Calculated properties

1. Cd3 Se1 Te5 Zn3 (space group #156), at 1 GPa: DFT-r2SCAN lowest zone-center optical phonon frequency (negative if imaginary) 19.32 1/cm
2. Co1 Ni1 Zr2 (space group #11), +1% biaxial strain in the (001) plane: DFT-r2SCAN lowest zone-center optical phonon frequency (negative if imaginary) 91.70 1/cm